First-principles data

| Formula | Case | Theory | Remark | Segregation energy at the most favorable segregation site, referenced to the lowest-energy bulk Ru site (negative means segregation is favorable) [eV] |
|---|---|---|---|---|
| Ni-decorated (10-11)[1-210] symmetric tilt grain boundary in hcp Ru | 1.52 solute atoms per nm² | PBEsol | the same calculation in r2SCAN missed its lab check | -0.50 |